First-principles data

Task: estimate the DD-r²SCAN result for Si-site P neighboring Si-site Ti (P_Si–Ti_Si) in 4H-silicon carbide (most favourable atomic arrangement for each defect charge) (remark: not checked against measurements).
Answer: relaxation volume (charge +1, Fermi level at the valence band top) 2.6 Å³, relaxation volume (charge +1, Fermi level at the conduction band bottom) 3.0 Å³, slope of the formation energy with tensile biaxial strain in the (001) plane (charge +1, Fermi level at the valence band top) -149 meV/%, slope of the formation energy with tensile strain under uniaxial stress along [100] (charge +1, Fermi level at the valence band top, minimum over orientations) -79 meV/% and slope of the formation energy with tensile strain under uniaxial stress along [100] (charge +1, Fermi level at the valence band top, maximum over orientations) -46 meV/%

Task: estimate the DD-r²SCAN result for Ga-site Be neighboring In-site Si (Be_Ga–Si_In) in CuAu-I ordered GaInAs₂ [P4̄m2] (ordered phase of the alloy, minimum-energy defect configuration at each q) (remark: not checked against measurements).
Answer: relaxation volume (charge 0) -27.7 Å³, slope of the formation energy with tensile biaxial strain in the (001) plane (charge 0) 99 meV/%, slope of the formation energy with tensile strain under uniaxial stress along [100] of the tetragonal cell (charge 0, minimum over orientations) 48 meV/% and slope of the formation energy with tensile strain under uniaxial stress along [100] of the tetragonal cell (charge 0, maximum over orientations) 50 meV/%

Q: What does r²SCAN give for sulfur trapped by the rhodium vacancy in rhodium silicide [Pnma] (sulfur with 4 Si and 1 Rh in its coordination shell) (remark: rough, from a coarse k-mesh)?
A: The relaxation volume is 7.0 Å³.

Q: What does r²SCAN give for N-site As neighboring N-site P (As_N–P_N) in gallium nitride (most favourable atomic arrangement for each defect charge) (remark: not checked against measurements)?
A: The relaxation volume (charge 0) is 31.7 Å³, the slope of the formation energy with tensile biaxial strain in the (001) plane (charge 0) is -568 meV/%, the slope of the formation energy with tensile strain under uniaxial stress along [100] (charge 0, minimum over orientations) is -195 meV/% and the slope of the formation energy with tensile strain under uniaxial stress along [100] (charge 0, maximum over orientations) is -186 meV/%.

Task: estimate the PBEsol result for an interstitial Ni atom (Niᵢ) in cuprite cuprous oxide (lowest-energy structure on the migration pathway) (remark: a rival form or path lies close; not checked against measurements).
Answer: relaxation volume (charge 0) 0.3 Å³

Q: What does HSE06 give for N-site C neighboring Al-site Y (C_N–Y_Al) in aluminum nitride (most favourable atomic arrangement for each defect charge) (remark: the pair may not be bound; not checked against measurements)?
A: The relaxation volume (charge -1, Fermi level at the valence band top) is 16.2 Å³, the relaxation volume (charge -1, Fermi level at the conduction band bottom) is 9.2 Å³, the slope of the formation energy with tensile biaxial strain in the (001) plane (charge -1, Fermi level at the valence band top) is -557 meV/% and the slope of the formation energy with tensile strain under uniaxial stress along [100] (charge -1, Fermi level at the valence band top) is -198 meV/%.

Task: estimate the HSE06 result for Si-site P neighboring Si-site Ti (P_Si–Ti_Si) in β-silicon nitride [P6₃/m] (most favourable atomic arrangement for each defect charge) (remark: not checked against measurements).
Answer: relaxation volume (charge 0) 5.9 Å³

Task: estimate the DD-r²SCAN result for Te-site As neighboring a Cd vacancy defect (As_Te–Vac_Cd) in cadmium telluride (most favourable atomic arrangement for each defect charge) (remark: not checked against measurements).
Answer: relaxation volume (charge -2, Fermi level at the valence band top) -32.1 Å³, relaxation volume (charge -2, Fermi level at the conduction band bottom) -59.0 Å³, slope of the formation energy with tensile biaxial strain in the (001) plane (charge -2, Fermi level at the valence band top) 55 meV/%, slope of the formation energy with tensile strain under uniaxial stress along [110] (charge -2, Fermi level at the valence band top, minimum over orientations) 22 meV/% and slope of the formation energy with tensile strain under uniaxial stress along [110] (charge -2, Fermi level at the valence band top, maximum over orientations) 33 meV/%